DFT results

According to r2SCAN+D3(BJ), Bi4Se4ICl3 in Cm has a m<sub>e</sub>* of 0.35 mₑ.
According to mBEEF, Sr<sub>3</sub>Lu<sub>4</sub>O<sub>9</sub> in R3 has a m<sub>e</sub>* of 0.43 mₑ.
According to TASK, Al<sub>2</sub>SiSe in I-42d has a m<sub>e</sub>* of 0.35 mₑ.
At the HSE06 level, ordered Mg<sub>0.25</sub>Cd<sub>0.5</sub>Zn<sub>0.25</sub>Te in R3m shows a m<sub>e</sub>* of 0.12 mₑ.
According to optB88-vdW, SrZrPb<sub>2</sub>O<sub>7</sub> in C2 has a m<sub>e</sub>* of 0.36 mₑ.
According to PBEsol, Mg2HgZnSeTe3 in Cm has a m<sub>e</sub>* of 0.06 mₑ.
At the PBEsol level, AgAlGeS4 in I-4 shows a m<sub>e</sub>* of 0.34 mₑ.
According to BEEF-vdW, KLiMg<sub>3</sub>O<sub>4</sub> in Cm has a m<sub>e</sub>* of 0.40 mₑ.
At the PBEsol level, K2PtSeS in C2/c shows a m<sub>e</sub>* of 0.54 mₑ.
In the lab, SnO2 (P42/mnm) shows an electron mass of 0.3 m_e (density-of-states). According to PBEsol, rutile SnO<sub>2</sub> has a m<sub>e</sub>* of 0.18 mₑ.
According to rMGGAC, Al<sub>3</sub>As<sub>2</sub>Sb in P3m1 (remark: doubtful) has a m<sub>e</sub>* of 0.36 mₑ.
At the SG4 level, MgZnSn2P3Sb in P1 shows a m<sub>e</sub>* of 0.07 mₑ.
According to PBEsol, ordered Zn<sub>0.5</sub>Cd<sub>0.5</sub>SiP<sub>1.5</sub>As<sub>0.5</sub> in P1 (remark: doubtful) has a m<sub>e</sub>* of 0.48 mₑ.
At the HSE06 level, FrScO<sub>2</sub> in I-42d shows a m<sub>e</sub>* of 0.32 mₑ.
According to HSE06, LiNbRhIn in F-43m has a m<sub>e</sub>* of 0.33 mₑ.
At the PBEsol level, Cu3AlGa2O6 in C2/m shows a m<sub>e</sub>* of 0.53 mₑ.
At the r²SCAN level, K<sub>2</sub>LiInBr<sub>2</sub>Cl<sub>4</sub> in P1 shows a m<sub>e</sub>* of 0.98 mₑ.
According to r²SCAN, Cs2PtF4Cl2 in I4/mmm has a m<sub>e</sub>* of 0.90 mₑ.
According to TASK, RbTaSe<sub>2</sub> in P-6m2 (remark: doubtful) has a m<sub>e</sub>* of 0.33 mₑ.
According to r2SCAN+rVV10, Mg2Mn2SeTe3 in P-4m2 (remark: not the ground state) has a m<sub>e</sub>* of 1.67 mₑ.
According to WC, ordered Lu<sub>2</sub>Si<sub>0.5</sub>Ge<sub>1.5</sub>O<sub>7</sub> in R-3m has a m<sub>e</sub>* of 0.33 mₑ.
At the r²SCAN level, BaAgBiS3 in P21/m shows a m<sub>e</sub>* of 0.40 mₑ.
According to TASK, ordered Cs<sub>0.5</sub>K<sub>1.5</sub>AuP in Pm has a m<sub>e</sub>* of 0.41 mₑ.
According to r²SCAN, CaAg<sub>2</sub>SiS<sub>3</sub>Se in P1 has a m<sub>e</sub>* of 0.27 mₑ.